Computed values

Task: estimate the r2SCAN+rVV10 result for Cd and Rb on each other's sites in Rb4CdCl6 (space group R-3c) (charge: 0).
Answer: energy to exchange two nearby atoms 1.27 eV

Task: estimate the DFT-r2SCAN result for the interchange of one Ni atom and one Pt atom in orthorhombic Pt<sub>2</sub>Ni<sub>2</sub>La<sub>3</sub>Ge<sub>4</sub> (space group Immm) (charge: 0).
Answer: energy to exchange two nearby atoms 0.35 eV

Task: estimate the DFT-r2SCAN result for the interchange of one Co atom and one S atom in cubic cobalt disulphide (space group Pa-3) (charge: 0).
Answer: energy to exchange two nearby atoms 6.75 eV

Q: What does DFT-r2SCAN give for Os and Zn on each other's sites in Ba2ZnOsO6 (space group Fm-3m) (charge: 0)?
A: The energy to exchange two nearby atoms is 2.18 eV.

Q: What does DFT-r2SCAN give for the interchange of one Co atom and one Pt atom in orthorhombic Pt<sub>2</sub>CoS<sub>4</sub> (space group Imma) (charge: 0)?
A: The energy to exchange two nearby atoms is -0.17 eV.

Task: estimate the DFT-r2SCAN result for the interchange of one Ge atom and one La atom in tetragonal La<sub>3</sub>Ge<sub>6</sub>N<sub>11</sub> (space group P4bm) (charge: 0) (remark: ends as another defect, in which an exchanged atom lies far from the site that it was given).
Answer: energy to exchange two nearby atoms 6.21 eV

Q: What does r2SCAN+rVV10 give for As and Si on each other's sites in orthorhombic SiAs2 (space group Pbam) (charge: 0)?
A: The energy to exchange two nearby atoms is 1.27 eV.

Q: What does r2SCAN+rVV10 give for Co and Sc on each other's sites in CoSc7Br12 (space group R-3) (charge: 0) (remark: ends as another defect, in which an exchanged atom lies far from the site that it was given)?
A: The energy to exchange two nearby atoms is 6.14 eV.

Task: estimate the r2SCAN+rVV10 result for the interchange of one In atom and one Sb atom in orthorhombic InSbS<sub>3</sub> (space group Pnma) (charge: 0).
Answer: energy to exchange two nearby atoms 1.07 eV

Task: estimate the DFT-r2SCAN result for the interchange of one Al atom and one Cr atom in tetragonal AlCr<sub>2</sub> (space group I4/mmm) (charge: 0).
Answer: energy to exchange two nearby atoms 0.43 eV

Task: estimate the DFT-r2SCAN result for Hf and Te on each other's sites in Hf5Te4 (space group I4/m) (charge: 0).
Answer: energy to exchange two nearby atoms 3.88 eV

Task: estimate the DFT-r2SCAN result for Mg and Ta on each other's sites in corundum-type Mg4Ta2O9 (space group P-3c1) (charge: 0).
Answer: energy to exchange two nearby atoms 2.09 eV

Q: What does DFT-r2SCAN give for Pd and V on each other's sites in A15 V3Pd (space group Pm-3n) (charge: 0)?
A: The energy to exchange two nearby atoms is 0.17 eV.

Task: estimate the DFT-r2SCAN result for Be and Mg on each other's sites in MgBe2Se3 (space group Cc) (charge: 0).
Answer: energy to exchange two nearby atoms 0.07 eV

Q: What does DFT-r2SCAN give for the interchange of one Cu atom and one La atom in monoclinic CuLa<sub>4</sub>O<sub>7</sub> (space group C2/m) (charge: 0) (remark: ends as another defect, in which an exchanged atom lies far from the site that it was given)?
A: The energy to exchange two nearby atoms is 1.66 eV.

Task: estimate the DFT-r2SCAN result for the interchange of one In atom and one Sc atom in hexagonal InSc<sub>2</sub> (space group P6<sub>3</sub>/mmc) (charge: 0).
Answer: energy to exchange two nearby atoms 1.96 eV

Q: What does DFT-r2SCAN give for the interchange of one Cu atom and one Si atom in cubic tricopper silicide (space group Pm-3m) (charge: 0)?
A: The energy to exchange two nearby atoms is 0.62 eV.

Q: What does DFT-r2SCAN give for the interchange of one Ir atom and one Y atom in cubic yttrium iridate (space group Fd-3m) (charge: 0)?
A: The energy to exchange two nearby atoms is 3.24 eV.

Q: What does DFT-r2SCAN give for the interchange of one Ga atom and one Mg atom in hexagonal GaMg<sub>2</sub> (space group P-62c) (charge: 0)?
A: The energy to exchange two nearby atoms is 0.78 eV.

Q: What does DFT-r2SCAN give for the interchange of one Sc atom and one V atom in zircon-type scandium orthovanadate (space group I4<sub>1</sub>/amd) (charge: 0) (remark: ends as another defect, in which an exchanged atom lies far from the site that it was given)?
A: The energy to exchange two nearby atoms is 4.74 eV.

Q: What does DFT-r2SCAN give for Al and La on each other's sites in rhombohedral LaAlO3 (space group R-3c) (charge: 0)?
A: The energy to exchange two nearby atoms is 9.02 eV.

Q: What does DFT-r2SCAN give for the interchange of one Co atom and one Ga atom in orthorhombic GaCoMn<sub>2</sub> (space group Imm2) (charge: 0)?
A: The energy to exchange two nearby atoms is 0.51 eV.

Task: estimate the DFT-r2SCAN result for C and N on each other's sites in CaCN2 (space group R-3m) (charge: 0).
Answer: energy to exchange two nearby atoms 3.02 eV

Q: What does DFT-r2SCAN give for the interchange of one Ge atom and one Sn atom in cubic ordered Sn<sub>0.5</sub>Ge<sub>0.5</sub> (space group F-43m) (charge: 0)?
A: The energy to exchange two nearby atoms is 0.16 eV.

Q: What does DFT-r2SCAN give for the interchange of one B atom and one Li atom in cubic LiTCB (space group P-43m) (charge: 0)?
A: The energy to exchange two nearby atoms is 5.90 eV.

Task: estimate the DFT-r2SCAN result for the interchange of one Fe atom and one Ir atom in tetragonal IrFe<sub>7</sub> (space group P4/mmm) (charge: 0).
Answer: energy to exchange two nearby atoms -0.01 eV

Task: estimate the DFT-r2SCAN result for the interchange of one P atom and one Se atom in monoclinic Ca<sub>2</sub>P<sub>2</sub>Se<sub>6</sub> (space group P2<sub>1</sub>/c) (charge: 0).
Answer: energy to exchange two nearby atoms 3.60 eV

Task: estimate the DFT-r2SCAN result for the interchange of one Sc atom and one Zr atom in orthorhombic ZrSc<sub>2</sub>N<sub>2</sub> (space group Immm) (charge: 0).
Answer: energy to exchange two nearby atoms 0.02 eV

Q: What does DFT-r2SCAN give for the interchange of one Mg atom and one Zn atom in cubic ordered Mg<sub>0.75</sub>Zn<sub>0.25</sub>S (space group P-43m) (charge: 0)?
A: The energy to exchange two nearby atoms is -0.05 eV.

Q: What does DFT-r2SCAN give for the interchange of one Te atom and one Zr atom in tetragonal Zr<sub>5</sub>Te<sub>4</sub> (space group I4/m) (charge: 0)?
A: The energy to exchange two nearby atoms is 3.82 eV.

Q: What does DFT-r2SCAN give for the interchange of one Nb atom and one Ta atom in tetragonal NbTa<sub>4</sub>C<sub>4</sub> (space group I4/m) (charge: 0)?
A: The energy to exchange two nearby atoms is 0.15 eV.

Task: estimate the DFT-r2SCAN result for the interchange of one Al atom and one Ga atom in cubic ordered Ga<sub>0.875</sub>Al<sub>0.125</sub>As (space group F-43m) (charge: 0).
Answer: energy to exchange two nearby atoms 0.00 eV